First-principles data

| crystal | case | theory | remark | lower limit of lg(r_TiN(100)/r_SiO2) at 250 °C | lower limit of lg(r_TiN(100)/r_SiO2) at 400 °C | lower limit of lg(r_TiN(100)/r_SiO2) at 550 °C | upper-bound log10 uptake-rate ratio TiN(100)/SiO2 at 250 °C | upper-bound log10 uptake-rate ratio TiN(100)/SiO2 at 400 °C | upper-bound log10 uptake-rate ratio TiN(100)/SiO2 at 550 °C |
|---|---|---|---|---|---|---|---|---|---|
| TiN(100) (bare) versus OH-terminated a-SiO2 at 4.1 per nm² | initial uptake of MoOCl4 after the inhibitor butanethiol (100 Pa; a layer with a one-molecule gap in each cell wherever it stays), gas-phase precursor at a pressure of 10 Pa | transition-state theory on optB88-vdW//r2SCAN+rVV10 (no better than guessing on published processes) | r2SCAN+rVV10 missed its lab check on sticking probabilities; first steps on ideal surfaces, not a film's selectivity; one patch of a glass that a learned potential made; the limits are for a further step that takes 1 s or no time; the slab has a lower form; this approach missed its lab check on selectivity; uptake on TiN(100) is rough | -1.8 | -4.5 | -6.1 | 1.1 | 1.8 | 2.1 |